Calculated properties

ZrO2 (polar orthorhombic Pca2₁) doped with Dy on 6.25% of the cation sublattice and charge-balanced by vacancies on 1.56% of O sites, zero external stress, one Zr30Dy2O63 SQS supercell, one domain, index 1 for the long axis and 3 for the polar axis, pointing along P relative to fluorite / HSE06 (remark: not checked against measurements) / piezoelectric constant e33: -1.24 C/m² / piezoelectric constant e31: -1.62 C/m² / piezoelectric constant e32: -1.67 C/m² / piezoelectric constant e15: -0.26 C/m² / piezoelectric constant e24: 0.62 C/m²
SnO2 (P42/mnm) doped on the Sn site at an atomic ratio W/(W+Sn) of 4.17% (1.1×10²¹ cm⁻³), periodically repeated neutral dopants, lattice constants fixed at the undoped r2SCAN values, no SOC / HSE06 on r2SCAN geometries (remark: not checked against measurements; dopant states pin the Fermi level, so the carrier count is an estimate) / magnetic moment per dopant: 1.5 μB / magnetic moment on W: 1.16 μB / magnetic moment on W's neighbors: -0.05 μB
TiN(001)/amorphous ZrO2/TiN(001), model's 12 N atoms bonded to five Ti in the electrode in a stack / PBEsol on r2SCAN geometries (remark: atoms' shifts narrowly missed their lab check; one small model of the interface; the stack has a lower, rebuilt form) / mean initial-state N 1s binding-energy shift (relative to the mean line inside the electrode): -0.38 eV / lowest initial-state N 1s binding-energy shift (relative to the mean line inside the electrode): -0.49 eV / highest initial-state N 1s binding-energy shift (relative to the mean line inside the electrode): -0.27 eV
gas-phase dissociative ionization e⁻ + Si(iBu)Cl3 → SiCl3 + iBu⁺ (rearranged) + 2 e⁻ / ωB97M-V//ωB97X-D3(BJ) (remark: not checked against measurements) / thermochemical threshold energy at 0 K: 10.32 eV
Ga-doped wurtzite Al0.67Sc0.33N with Ga on 8.33% of cation sites, (0001) film, -1% epitaxial strain, one Al28Sc16Ga4N48 SQS supercell / LDA (remark: not checked against measurements) / longitudinal sound speed along c at open circuit: 8.46 km/s
isolated neutral Cr–Co atom pair, lowest electronic state found, classical scattering, repulsive part of the potential, vs. center-of-mass energy / scalar-relativistic CCSD(T) (remark: not checked against measurements; less sure, as one determinant describes the pair poorly) / momentum-transfer cross section (at 100 eV): 2.91 Å² / momentum-transfer cross section (at 300 eV): 1.83 Å² / momentum-transfer cross section (at 1000 eV): 1.01 Å² / momentum-transfer cross section (at 3000 eV): 0.531 Å²
H atom transfer from adsorbed TaHF4 to the Al-terminated Al3Ta(110) surface, leaving TaF4* / harmonic transition-state theory on rev-vdW-DF2 (remark: this method missed its lab check on barriers) / log10 of the forward rate constant in s⁻¹ (200 °C): 10.4 / log10 of the forward rate constant in s⁻¹ (300 °C): 10.9 / log10 of the forward rate constant in s⁻¹ (400 °C): 11.3 / log10 of the backward rate constant in s⁻¹ (300 °C, per site at unit coverages): 12.4
a-Al2O3 (7.2 OH/nm²), reaction C2H5S* + H2 → EtSH + H* at a full inhibitor layer of ethanethiol (bound by EtSH + OH* → C2H5S* + H2O; 4.5 per nm²), surface cell area 1.11 nm², p = 10 Pa / transition-state theory on rev-vdW-DF2//r2SCAN+rVV10 (remark: r2SCAN+rVV10 missed its lab check on layers' densities and losses; an approximate top, which may be no true saddle; one patch of a glass that a learned potential made; the slab has a lower form) / Arrhenius activation energy of the reaction from the adsorbed state (250 °C): 1.43 eV / log10 of the rate constant of the reaction from the adsorbed state in s⁻¹ (250 °C): -3.9 / log10 of the reverse rate constant in s⁻¹ (250 °C): 4.7 / log10 of the reaction probability per collision (250 °C): -17.0
gas-phase reaction SnCl3(NCO) → SnCl3 + NCO / r2SCAN-D4//PBE0-D3(BJ) (remark: not checked against measurements) / bond dissociation enthalpy at 298 K: 320.4 kJ/mol
gaseous ZrH3, name: zirconium trihydride / ωB97X-D3(BJ) / Zr-H distance (center to ligand): 1.867 Å / H-Zr-H angle: 118 degrees
amorphous phase of In-Ga-Zn-O with 5:1:3 cation stoichiometry, O atom (neighbours Ga at 1.89 Å (which has 4 O), Zn at 2.02 Å (4 O), In at 2.24 Å (6 O), In at 2.42 Å (5 O); 2.7 Å from the defect) at an O vacancy (charge 0; the missing O was bonded to 4 In; nearest metals In at 1.7 Å, In at 1.9 Å, In at 2.1 Å, In at 2.6 Å and Zn at 3.2 Å) / LAK with a full core hole on r2SCAN geometries (remark: such values missed their lab check; a learned potential made the glass; it may ionize in a larger cell) / shift of the onset of the O K-edge absorption (relative to the same atom without the defect): 0.05 eV / shift of the centroid of the O K-edge absorption (relative to the same atom without the defect): -0.39 eV
the reaction Me-amd* → CH3NC(CH3)NCH2* + H* on Al/Rh-terminated RhAl(110), Me-amd: N,N'-dimethylacetamidinate / harmonic transition-state theory on rev-vdW-DF2 (remark: this method missed its lab check on barriers) / log10 of the forward rate constant in s⁻¹ (200 °C): 6.5 / log10 of the forward rate constant in s⁻¹ (300 °C): 7.6 / log10 of the forward rate constant in s⁻¹ (400 °C): 8.3 / log10 of the backward rate constant in s⁻¹ (300 °C, per site at unit coverages): 5.7